DFT results

Formula; Space group; Case; Functional; Result
Rb2CuF5; P4/mmm; neutral Cu interstitial, 32-atom cell; HSE; "calculated gap between filled and empty levels 2.622 eV; net spin moment of the cell 1 μB; largest spin moment on one atom 1.277 μB"
Cd2OSe; Pnma; -; WC; calculated gap between filled and empty levels 0.000 eV
monoclinic ZnWO4; -; Fe(Zn), 1-in-4 replacement; r²SCAN+rVV10; calculated gap between filled and empty levels 0.516 eV
BaSrNCl; R3m; K(Sr), 1-in-7 replacement; DD-r²SCANH; "calculated gap between filled and empty levels 0.000 eV; net spin moment of the cell 1 μB; largest spin moment on one atom 0.245 μB"